Crystal; Space group; Method; Remark; Formation energy [eV per atom]
Hf4CP3; Pmmm, no. 47; DFT-PBEsol; doubtful: it includes the strain energy of another functional's geometry; -1.14
AuPdSn2 intermetallic; P-3m1, no. 164; DFT-PBE; doubtful: it includes the strain energy of another functional's geometry; -0.34
strontium titanium tin oxide (Sr2TiSnO6); P4/mmm, no. 123; SevenNet-l3i5+D3(BJ) (machine-learned potential); -; -2.77
Zn3Mg3S5Se; P3m1, no. 156; PET-MAD-S 1.6 (machine-learned potential); -; -1.31
lithium lanthanum cadmium phosphide (LiLaCdP2); Pmmm, no. 47; DFT-PBE; -; -0.78
ordered SrZr0.5Ti0.5O3; P4/mmm, no. 123; DFT-r2SCAN; doubtful: it includes the strain energy of another functional's geometry; -3.52
CuBiO2; P4mm; MACE-MPA-0 (machine-learned potential); doubtful: it includes the strain energy of another functional's geometry; -0.87
Pb4SeTe3; R3m; DFT-PBE; -; -0.35